Simulation summary

cubic Au3 Hf1 Na1 Te4 in P$\bar{4}$3m, (001)-plane biaxial strain: +3.6%; PBEsol; computed smallest direct gap: 0.676 eV
Sn2BiSbSe5 in Cmc21; r²SCAN0; computed smallest direct gap: 1.326 eV
orthorhombic Bi1 La2 O4 Te2 Y1 in Amm2, uniaxial strain ε = -3% along [010]; OFR2; computed smallest direct gap: 1.439 eV
monoclinic C$_{2}$H$_{9}$N$_{4}$S$_{4}$P in Cc; HSE06+D3(BJ); computed smallest direct gap: 3.976 eV; hole mass (harmonic mean over directions): 2.195 m_e
tetragonal Au1 Cs1 Se2 in P4/mbm, 0.5 GPa; HSE12; computed smallest direct gap: 2.445 eV
tetragonal Bi2 O1 S1 Sr5 in P4/mmm; WC; computed smallest direct gap: 0.809 eV
triclinic C$_{26}$H$_{8}$Br$_{2}$F$_{14}$N$_{2}$O$_{4}$ in P$\bar{1}$, 1 GPa; PBE0; computed smallest direct gap: 3.228 eV
monoclinic Hf2 S2 Se1 Te1 in Pm; HSE06; computed smallest direct gap: 0.640 eV; hole mass (harmonic mean over directions): 0.328 m_e